Computed values

Calculations on a Zn atom (bonded to 4 O; 2.91 Å from the defect) at interstitial H (charge -1; as H on metal; nearest metals Ga at 1.7 Å, Zn at 1.8 Å, Ga at 2.9 Å, Zn at 2.9 Å and Ga at 3.2 Å) in InGaZnO4 in the amorphous phase with DFT (r2SCAN) (remark: such values missed their lab check; a learned potential made the glass; usually not the lowest form at this charge) yield a quadrupole coupling C_Q of ⁶⁷Zn of -23.2 MHz and a field-gradient asymmetry η of 0.20.